Computed values

HISS run on β-gallium oxide (C2/m), V(O)–Li(Ga) center, Ga site with 4 O neighbours at a mean 1.84 Å and O site with 3 Ga neighbours at a mean 1.91 Å, magnetic moment 1 μ_B at q = +1 and 0 μ_B at q = 0 (remark: such values missed their lab check) finished: PL band width W(0 K) for electron capture by the +1 state = 0.62 eV
optB86b-vdW run on HfSSe on ZrS2 with the Se plane at the interface (Se-Hf-S upward), sliding from AbC AbC to AbC BcA stacking, atomic planes listed from the bottom, A/B/C for anions, layers strained to share one in-plane unit cell (remark: not checked against measurements) finished: lattice const. = 3.662 angstrom, electrostatic potential step change (top − bottom, in vacuum) = 11.5 mV, switchable out-of-plane polarization P_2D (half the absolute change in dipole per area) = 0.051 pC/m
B3LYP-D4/C-PCM run on reaction of HF and H3O⁺ in water with Si(SiH3)F2-H that breaks its Si-H bond (a cluster representing silicon), with 3 extra water molecules treated explicitly, 1 mol L⁻¹ preassembled etchant, via an associative pathway (remark: this method missed its lab check) finished: Gibbs free energy at 25 °C of the upper point relative to the lower point (points taken from the ωB97M-V barrier) = 80.2 kJ mol⁻¹
DFT (PBEsol) run on a-InGaZnO4, bare surface, band of the antisymmetric Zn-O stretch of O bonded to Al and two Zn (one mode per cell) at the reacting site after the step AlMe2* → AlMe* + Me* (earlier: AlMe3 monomer dissociates at its bond to Me), cell covering 1.2 square nanometres (remark: such values missed their lab check in r2SCAN+rVV10; one small patch, and a learned potential made the glass; the product may have lower forms) finished: harmonic vibrational frequency = 475 cm^-1
rev-vdW-DF2//r2SCAN+rVV10 run on initially clean (100) surface of NbN after 2.6 N per nm² have each been replaced by 3 F, removal of one surface atom as NbF(g), simulation cell with a 0.78 nm² cross-section parallel to the surface (remark: not checked against measurements; an upper bound) finished: lowest removal energy found among the sites, with any ligands supplied by the surface = 7.88 eV
optB88-vdW on rev-vdW-DF2 geometries run on Pt(111) (clean surface), ordered monolayer of C6H6O (R-OH → RO* + ½ H2, R = phenyl), molecular coverage 4.28 nm⁻², 2 per periodic cell (remark: not checked against measurements) finished: ΔE_rxn per molecule (vs uncoated surface + gas, negative if favourable) = -0.25 eV
transition-state theory on HSE06-D3(BJ)//r2SCAN+rVV10 with a CCSD(T) cluster correction run on Ge(111) with one H on each top Ge atom, etch step (*Ge)GeH2F + H(g) → *Ge• + GeH3F(g) (H• breaking the last Ge-Ge back bond), simulation cell with a 1.25 nm² cross-section parallel to the surface (remark: this method missed its lab check on barriers; semilocal DFT tends to lower or remove radicals' barriers) finished: log10 r (r in s⁻¹ per free site) from the gas phase at 1 Torr, 25 °C = -0.2, log10 r (r in s⁻¹ per free site) from the gas phase at 1 Torr, 250 °C = 2.1, log10 r (r in s⁻¹ per free site) from the gas phase at 1 Torr, 600 °C = 3.4
rev-vdW-DF2 run on the sublimation 1/3 Zn3(C5H12N3)3(Et)3(s) → ZnC7H17N3(g) (C5H12N3 has SMILES CN(C)C(=[N-])N(C)C), molecular crystal, space group P-1, 2 formula units per primitive cell (remark: this method missed its lab check on differences between like compounds; this functional's sublimation energies depend on the pseudopotentials) finished: sublimation energy at 0 K without ZPE = 143.8 kJ mol⁻¹, molar enthalpy of sublimation at T = 298 K, taken as the electronic sublimation energy minus 2RT = 138.8 kJ mol⁻¹